According to HSE06, a-In-Ga-Zn-O (In:Ga:Zn = 4:1:1) containing an O_i defect (at a site where it rests at charge 0 as a peroxide ion, with O bonded to In at 2.12 Å, Ga at 2.18 Å, and O bonded to Zn at 1.97 Å, In at 2.12 Å) (remark: a learned potential made the glass; not checked against measurements, and a related check on crystals missed; one site in one model; includes a lasting rearrangement of the glass) has an E(0/2-) - E_VBM of 1.12 eV.
According to HSE06, a B atom occupying an O lattice site (BO) in wurtzite BeO (remark: an unsure finite-size correction; the host's gap may be too narrow) has an E(5+/3+) - E_VBM of 2.00 eV and an E_CBM - E(5+/3+) of 7.56 eV.
According to G0W0@r2SCAN + r2SCAN relaxation energies, a Mo atom occupying a Ga lattice site (MoGa) in wurtzite GaN (remark: less sure for a partly filled d or f shell; an unsure finite-size correction; the host's gap may be too narrow; not converged with the cell's size; not checked against measurements) has an E(3+/2+) - E_VBM of 1.03 eV.
According to G0W0@r2SCAN + r2SCAN relaxation energies, a Ge atom occupying an Y lattice site (GeY) in beta-YF₃ (remark: the host's gap may be too narrow; not converged with the cell's size; not checked against measurements) has an E(+/-) - E_VBM of 5.39 eV and an E(-/2-) - E_VBM of 9.99 eV.
According to HSE06, an interstitial Si atom (Siᵢ) in alpha-As₂Te₃ (remark: a lower state may be missing; spin-orbit coupling matters here, and is left out; a charge may not be stable; this method missed its lab check) has an E(4+/2+) - E_VBM of 0.11 eV and an E_CBM - E(4+/2+) of 0.65 eV.
At the HSE06 level, a substitutional nitrogen impurity (N_O) in amorphous In-Ga-Zn-O of composition In:Ga:Zn = 2:1:3 (oxygen position formerly bound to one zinc (1.89 Å) and two indium atoms (2.05, 2.12 Å)) (remark: a learned potential made the glass; not checked against measurements, and a related check on crystals missed; one site in one model) shows an E(+/-) - E_VBM of 1.83 eV.
According to DD-r2SCAN, an interstitial Rh atom (Rhᵢ) in beta-Si₃N₄ (P6₃/m, No. 176) (lowest-energy configuration for each charge state) (remark: not checked against measurements) has an E(+/0) - E_VBM of 3.90 eV, a pressure coefficient of the (+1/0) transition level relative to the valence band maximum of 0 meV/GPa and a pressure coefficient of the depth of the (+1/0) charge transition level below the conduction band edge of 14 meV/GPa.
According to r2SCAN+rVV10 with HSE06 band edges, Au on W's site in 2H-WS2 (P63/mmc) (remark: spin-orbit coupling matters here, and is left out; less sure for a partly filled d or f shell) has an E(+/0) - E_VBM of 0.14 eV, an E_CBM - E(+/0) of 1.44 eV, an E(0/-) - E_VBM of 0.61 eV and an E_CBM - E(0/-) of 0.97 eV.